Calculated properties

short-circuited CoSi₂(111)/Al₀.₆₇Sc₀.₃₃N(0001)/CoSi₂(111) capacitor with a wurtzite film and Si-terminated electrodes, 8 cation planes thick, ordered alloy with zigzag chains of the rarer cation, fluorite-type CoSi2 strained to fit the film, abrupt single-domain model, polarized from bottom to top, with one N moved from the film's outermost layer into the electrode at the bottom interface, one per 83 Å², neutral cell / RPBE on r²SCAN+rVV10 geometries (remark: not checked against measurements; an electrode reconstructed) / energy to remove that N from the film and insert it into the electrode: 2.55 eV
a shorted capacitor of wurtzite AlN (0001) between O-ended IrO2(101) electrodes, 8 cation planes thick, rutile IrO2 strained to fit the film, single domain, polarized from bottom to top, with one N moved from the film's outermost layer into the electrode at the bottom interface, one per 50 Å², neutral cell / RPBE on r²SCAN+rVV10 geometries (remark: not checked against measurements; an electrode reconstructed; the vacancy moved or changed its form; the defect is spread over several sites) / energy to remove that N from the film and insert it into the electrode: -0.87 eV